First-principles data

HSE06 on r2SCAN geometries predicts that an O atom (bonded to 4 In at 2.15 to 2.21 Å) in amorphous InGaZnO4 (cooled at 270 K/ps) (defect-free, quenched sample 8) (remark: such values missed their lab check; a learned potential made the glass) has a quadrupole coupling C_Q of ¹⁷O of -1.75 MHz.